Simulation summary

r²SCAN predicts that LaMg$_2$PtGa (space group I4mm) has an E$_{form}$ of -0.72 eV/atom. r²SCAN predicts that monoclinic Ca2O6PbPt (space group P21/c, no. 14) has an E$_{form}$ of -1.85 eV/atom. r²SCAN+U predicts that Rb$_2$NpCl$_8$ (space group C2/m) has an E$_{form}$ of -1.80 eV/atom. r²SCAN+U gives YCu$_4$Co$_3$O$_{12}$ (space group Im$\bar{3}$) an E$_{form}$ of -1.25 eV/atom. r²SCAN gives Y$_2$NiSb$_2$ (space group P6$_3$/mmc) an E$_{form}$ of -1.09 eV/atom. r²SCAN gives Ta$_4$AuAlC$_2$ (space group P$\bar{6}$m2) an E$_{form}$ of -0.54 eV/atom. r²SCAN+U gives Ra$_3$Ti$_3$O$_8$ (space group P$\bar{1}$) an E$_{form}$ of -3.13 eV/atom. r²SCAN+rVV10 predicts that KAcTeSe (space group R3m) has an E$_{form}$ of -1.92 eV/atom. r²SCAN predicts that K2SrTh2Mo6O24 (space group P-1) has an E$_{form}$ of -2.62 eV/atom. r²SCAN gives LiPTeO5 (space group P-1) an E$_{form}$ of -1.96 eV/atom. r²SCAN+rVV10 gives Cs$_3$HgBr$_6$ (space group Cmc2$_1$) an E$_{form}$ of -1.37 eV/atom. r²SCAN gives LaIr$_2$Sn$_4$ (space group Pnma) an E$_{form}$ of -0.60 eV/atom. r²SCAN gives VFe$_4$Rh (space group F$\bar{4}$3m) an E$_{form}$ of -0.04 eV/atom. r²SCAN gives LaPt4In6 (space group I-42m) an E$_{form}$ of -0.75 eV/atom. r²SCAN predicts that TiNiIr$_2$ (space group P4/mmm) has an E$_{form}$ of -0.68 eV/atom. r²SCAN gives La$_3$Ir (space group Pnma) an E$_{form}$ of -0.54 eV/atom. r²SCAN gives Rb$_3$Ho$_2$TmO$_6$ (space group C2/m) an E$_{form}$ of -3.01 eV/atom. r²SCAN predicts that MgNbCo2 (space group P4/mmm) has an E$_{form}$ of -0.03 eV/atom. r²SCAN predicts that TiV$_5$Mo$_2$ (space group I4/mmm) has an E$_{form}$ of -0.04 eV/atom. r²SCAN+rVV10 predicts that Tl$_3$LaY$_2$Te$_6$ (space group C2/m) has an E$_{form}$ of -1.27 eV/atom. r²SCAN predicts that SrPt$_3$Si$_2$ (space group P6/mmm) has an E$_{form}$ of -0.89 eV/atom. r²SCAN predicts that Ca2AgScSe4 (space group P2/m) has an E$_{form}$ of -1.73 eV/atom. r²SCAN predicts that CaAuScS$_3$ (space group Cmcm) has an E$_{form}$ of -1.64 eV/atom. r²SCAN predicts that MgSn(SO$_4$)$_3$ (space group R3c) has an E$_{form}$ of -1.71 eV/atom.